DFT results

With HSE06, we obtain for an O vacancy near the interface of SiO2 on the polar faces of GaN (4.4 Å into the amorphous SiO2 from interface 1, the Ga face, (0001), of GaN against SiO2, at a site bonded to 2 Si) (remark: one site in one model; shallow levels aren't counted; the defect moves or rebonds away from this site) a stable charge across the gap of GaN of 2 e.